First-principles data

compound; space group; case; method; remark; result
ZrTa2MoS8; Pmm2; neutral Mo-on-Ta antisite (site 1 of 2), 24-atom cell, from the pure elements; PET-OMat-S (machine-learned potential); doubtful: it includes the strain energy of another functional's geometry; ΔEf 0.79 eV
Pb4SnSSe4; I4/m; (100) face, thickness t = 9.5 Å; DFT (LDA); doubtful: it includes the strain energy of another functional's geometry; surface energy γ 0.50 J/m²